First-principles data

## Cu4ZrYSi4 in P4/mmm, tetragonal
MS-B86bl results
density of states within about 0.4 eV of the Fermi level: 0.211 states/eV per atom

## HfZr2PtAu2Al3 in Amm2
HSE06 results
density of states within about 0.4 eV of the Fermi level: 0.280 states/eV per atom
shear modulus (Hill average): 81.77 GPa
Young's modulus (Hill average): 208.6 GPa
Poisson's ratio (Hill average): 0.275